With r2SCAN+U, we obtain for stibivanite (VSb<sub>2</sub>O<sub>5</sub>) (C2/c, no. 15) a shear modulus of 23.7 GPa, a Young's modulus of 55.4 GPa, a Poisson ratio of 0.17, a density of 5.13 g/cm³, a hydrostatic bulk modulus of 22.0 GPa and a universal anisotropy index of 3.8. Measurements on it find a density of 5.12 g/cm³ (stibivanite).
With r2SCAN+SOC, we obtain for MnYCsSe<sub>3</sub> (Cmcm, no. 63) a magnetic anisotropy constant of 0.13 MJ/m³ and a magnetic anisotropy energy of 0.14 meV per magnetic atom.